Calculated properties

Within PET-OMAD-S (machine-learned potential), orthorhombic B3NP2 (Imm2) is found to have a Voigt–Reuss–Hill shear modulus of 166.9 GPa, an E_Hill of 392.5 GPa, a Poisson's ratio (Hill) of 0.176, a Vickers hardness (empirical model) of 25.20 GPa, a polycrystalline P-wave velocity of 11.60 km s⁻¹ and a vt (polycrystal) of 7.276 km s⁻¹.

Si3NbC4 (Cmmm) was studied in PET-OMat-S (machine-learned potential), where its Voigt–Reuss–Hill shear modulus equals 117.8 GPa, its E_Hill equals 300.4 GPa, its Poisson's ratio (Hill) equals 0.275, its polycrystalline P-wave velocity equals 8.714 km s⁻¹, its vt (polycrystal) equals 4.857 km s⁻¹ and its ΘD (elastic) equals 764.1 K.

monoclinic Sc3In2N5 (C2/m) was studied in PET-OMAD-S (machine-learned potential), where its Voigt–Reuss–Hill shear modulus equals 115.5 GPa and its E_Hill equals 287.1 GPa.

Within PET-OMat-S (machine-learned potential), trigonal CuCoNiAl3 (P3m1) is found to have a Voigt–Reuss–Hill shear modulus of 61.93 GPa, an E_Hill of 163.1 GPa, a c11 of 271.5 GPa, a c12 of 102.8 GPa, a c13 of 75.64 GPa and a c33 of 286.7 GPa.

ThSbSe (P4/nmm) was studied in SevenNet-0 (machine-learned potential), where its Voigt–Reuss–Hill shear modulus equals 22.12 GPa, its E_Hill equals 60.22 GPa, its c11 equals 98.48 GPa, its c12 equals 79.00 GPa, its c13 equals 47.42 GPa and its c33 equals 107.2 GPa.

Within EAM (force field), orthorhombic Co2PtNi (Cmmm) is found to have a Voigt–Reuss–Hill shear modulus of 60.51 GPa, an E_Hill of 164.6 GPa, a Poisson's ratio (Hill) of 0.360, a polycrystalline P-wave velocity of 4.586 km s⁻¹, a vt (polycrystal) of 2.147 km s⁻¹ and a ΘD (elastic) of 316.5 K.

orthorhombic MgCuO2 (Pmc2_1) was studied in PET-OMat-S (machine-learned potential), where its Voigt–Reuss–Hill shear modulus equals 29.16 GPa and its E_Hill equals 81.08 GPa.

tetragonal CdNaO2 (P4/mmm) was studied in MACE-MPA-0 (machine-learned potential), where its Voigt–Reuss–Hill shear modulus equals 30.25 GPa, its E_Hill equals 80.26 GPa, its c11 equals 118.1 GPa, its c12 equals 74.72 GPa, its c13 equals 35.17 GPa and its c33 equals 168.1 GPa.